Calculated properties

| compound | system | functional | remark | lattice thermal conductivity at 300 K (free paths limited by boundaries to 20 nm) [W/(m K)] | lattice thermal conductivity at 300 K (free paths limited by boundaries to 100 nm) [W/(m K)] | lattice thermal conductivity at 300 K (free paths limited by boundaries to 1000 nm) [W/(m K)] |
|---|---|---|---|---|---|---|
| Si | Ta on a lattice site, defect density 1e20 cm-3, -1 charge state, 2 unpaired spins, electron-phonon scattering not included | HSE06 (partly with r2SCAN force constants) + T-matrix and Boltzmann transport | the same calculation in r2SCAN missed its lab check on dopants that give free carriers; leaves out scattering by the defect's spin or reorientation; from a small supercell, whose images affect the defect strongly | 12.5 | 22.5 | 31.5 |